First-principles data

hybrid DFT (HSE06) predicts that orthorhombic CuZn₃InS₅ (space group C222₁, orthorhombic) has a calculated least direct gap of 2.02 eV.